Relaxed structures from a DFT study of Br on Se's site in Zn4SeS3 (P-43m)

They can include metastable forms and reference structures, such as a clean host or a free molecule. Learned potentials proposed many of the starting structures, and made any amorphous part.

A periodic cell (BrS18Se5Zn24, net moment 1 μB), relaxed in DD-RSH-CAM:
48
Lattice="-5.4591 -5.4591 5.4591 -5.4591 5.4591 5.4591 -5.4591 0 -10.9182" pbc="T T T"
Zn -6.928 1.475 -6.894
S -8.188 -2.717 -5.451
Se -5.494 0.038 -5.498
S -8.198 2.732 -5.346
Zn -6.848 -1.367 -4.065
Zn -9.45 -4.013 -4.013
Zn -12.374 -1.424 -3.998
Zn -9.537 1.359 -4.046
S -10.871 -2.731 -2.733
S -5.462 -2.718 -2.741
S -8.178 -0.001 -2.712
S -2.743 0.004 -2.748
S -5.457 2.728 -2.723
S -10.886 2.752 -2.736
Zn -6.847 -4.045 -1.395
Zn -9.499 -1.395 -1.384
Zn -4.09 -1.368 -1.409
Zn -12.295 1.446 -1.39
Zn -6.848 1.399 -1.385
Zn -9.527 4.094 -1.387
S -8.177 -2.728 0.013
Se -10.918 0.01 -0.009
Se -5.428 0.034 0.028
S -8.206 2.738 -0.022
Zn -9.545 -4.056 1.379
Zn -12.292 -1.381 1.416
Zn -6.854 -1.369 1.388
Zn -9.52 1.408 1.391
Zn -6.883 4.077 1.364
Zn -4.029 1.47 1.458
S -5.47 -2.719 2.73
S -13.639 0.008 2.734
S -8.203 0 2.72
S -2.73 -0.041 2.725
S -5.573 2.734 2.726
Zn -6.912 -4.017 3.983
Zn -9.523 -1.395 4.048
Zn -4.076 -1.398 4.075
Zn -6.869 1.363 4.074
S -8.176 -2.732 5.416
S -8.194 2.753 5.412
Br -5.416 5.412 5.411
Se -10.91 0.009 5.454
Se -5.488 -0.033 5.485
Zn -9.532 1.449 6.831
Zn -6.929 3.964 6.917
S -8.186 0.132 8.179
Zn -8.998 -1.907 8.994

A periodic cell (BrS18Se5Zn24, charge -1), relaxed in DD-RSH-CAM with forces of up to 0.11 eV/Å left:
48
Lattice="-5.4591 -5.4591 5.4591 -5.4591 5.4591 5.4591 -5.4591 0 -10.9182" pbc="T T T"
Zn -6.911 -1.43 -9.427
Zn -9.502 -1.395 -6.859
Zn -6.85 1.335 -6.802
S -8.168 -2.781 -5.623
S -8.199 2.747 -5.499
Br -10.885 -5.418 -5.423
Se -5.548 -0.096 -5.352
Se -10.896 0.007 -5.445
Zn -9.514 1.478 -4.06
Zn -4.105 1.325 -4.027
Zn -7.038 -1.594 -3.831
Zn -8.917 -3.457 -3.467
S -11.088 -2.78 -2.752
S -2.686 -0.004 -2.684
S -8.172 0.181 -2.721
S -10.935 2.742 -2.725
Zn -7.095 -3.801 -1.632
Zn -9.288 -1.605 -1.599
Zn -4.014 -1.394 -1.37
Zn -12.262 1.316 -1.413
Zn -6.848 1.51 -1.389
Zn -9.549 4.052 -1.336
Se -10.81 -0.105 -0.105
Se -5.479 -0.002 -0.011
S -8.175 2.748 0.054
S -8.203 -2.751 0.185
Zn -12.261 -1.407 1.353
Zn -6.85 -1.39 1.447
Zn -9.495 1.326 1.352
Zn -4.088 1.412 1.373
Zn -6.83 4.132 1.353
S -10.875 -2.714 2.732
S -5.436 -2.73 2.743
S -13.678 -0.183 2.697
S -2.762 0.029 2.708
S -10.733 2.712 2.728
S -5.47 2.765 2.716
S -8.149 0.015 2.768
Zn -6.907 -3.974 4.019
Zn -9.566 -1.326 4.064
Zn -6.835 1.415 4.075
Se -11.023 0.114 5.346
S -8.229 -2.703 5.437
S -8.151 2.741 5.489
Zn -6.886 -1.395 6.843
Zn -9.581 1.385 6.792
S -8.231 0.021 8.134
Zn -9.455 -1.434 9.44

A periodic cell (BrS18Se5Zn24, charge -3), relaxed in DD-RSH-CAM:
48
Lattice="-5.4591 -5.4591 5.4591 -5.4591 5.4591 5.4591 -5.4591 0 -10.9182" pbc="T T T"
S -8.199 -0.089 -8.162
Zn -9.57 -1.373 -6.781
Zn -6.859 1.32 -6.842
S -8.155 -2.702 -5.526
S -8.236 2.64 -5.457
Br -10.909 -5.433 -5.448
Se -5.47 -0.07 -5.385
Zn -9.581 1.345 -4.082
Zn -12.333 4.031 -4.019
Zn -6.939 -1.525 -3.859
Zn -8.875 -3.485 -3.427
S -2.711 0.001 -2.75
S -10.915 2.722 -2.75
S -5.494 2.729 -2.771
S -10.992 -2.782 -2.709
S -8.155 0.127 -2.691
Zn -7.126 -3.68 -1.648
Zn -9.289 -1.603 -1.532
Zn -12.294 1.406 -1.393
Zn -9.541 4.035 -1.398
Zn -4.01 -1.285 -1.311
Zn -6.788 1.426 -1.341
Se -10.858 -0.063 -0.084
S -8.2 2.719 -0.019
Se -5.329 0.155 0.128
S -8.156 -2.652 0.257
Zn -12.326 -1.448 1.29
Zn -6.883 4.096 1.323
Zn -9.539 -4.072 1.432
Zn -9.515 1.381 1.356
Zn -6.779 -1.259 1.468
Zn -3.732 1.783 1.636
S -5.42 -2.682 2.716
S -13.65 -0.217 2.682
S -8.214 0.05 2.745
S -5.729 2.747 2.773
S -10.692 2.795 2.761
Zn -3.587 3.52 3.451
Zn -6.816 -4.052 3.925
Zn -9.638 -1.314 3.979
Zn -6.894 1.354 4.161
S -8.211 -2.714 5.12
Se -11.054 0.122 5.336
S -8.193 2.767 5.489
Se -5.596 -0.126 5.593
Zn -9.6 1.424 6.779
Zn -7.29 -1.723 7.081
S -8.279 0.213 8.204

A periodic cell (BrS18Se5Zn24, charge -2, net moment 1 μB), relaxed in DD-RSH-CAM:
48
Lattice="-5.4591 -5.4591 5.4591 -5.4591 5.4591 5.4591 -5.4591 0 -10.9182" pbc="T T T"
Zn -6.853 -1.381 -9.478
Zn -9.455 -1.395 -6.848
Zn -6.846 1.359 -6.818
S -8.114 -2.769 -5.603
Se -10.898 -0.003 -5.452
S -8.211 2.751 -5.514
Se -5.516 -0.061 -5.376
Zn -9.516 1.477 -4.073
Zn -4.06 1.334 -3.985
Zn -6.993 -1.554 -3.869
Zn -8.91 -3.481 -3.495
S -11.074 -2.778 -2.766
S -2.708 -0.095 -2.682
S -8.166 0.176 -2.743
S -10.926 2.747 -2.737
Zn -9.223 -1.663 -1.66
Zn -7.101 -3.826 -1.631
Zn -12.238 1.313 -1.415
Zn -6.837 1.47 -1.373
Zn -9.542 4.056 -1.353
Zn -4.037 -1.416 -1.328
Se -10.785 -0.12 -0.116
Se -5.516 -0.039 0.041
S -8.173 2.745 0.029
S -8.193 -2.761 0.164
Zn -12.256 -1.421 1.327
Zn -9.506 1.353 1.343
Zn -4.104 1.374 1.415
Zn -6.819 4.117 1.351
Zn -6.9 -1.467 1.566
S -10.908 -2.726 2.733
S -5.312 -2.736 2.747
S -13.669 -0.193 2.671
S -2.727 0.019 2.72
S -10.764 2.714 2.733
S -5.463 2.767 2.728
S -8.166 0.081 2.775
Zn -7.395 -3.484 3.533
Zn -9.529 -1.361 4.047
Zn -6.836 1.45 4.077
Se -11.008 0.103 5.342
Br -5.477 -5.396 5.44
S -8.286 -2.689 5.547
S -8.139 2.74 5.511
Zn -9.547 1.358 6.795
Zn -6.893 -1.398 6.863
S -8.211 0.015 8.168
Zn -9.509 -1.382 9.486
